{"formula": "Sn2S3Se", "sg": "#156", "case": "[11-20], [1-100] shear strain component = +2.25%", "xc": "PBE+D3(BJ)", "average nearest-neighbour interatomic distance [Å]": 2.597, "shortest bond length from Se to its first coordination sphere [Å]": 2.681, "longest Se bond length in the first coordination shell [Å]": 2.702}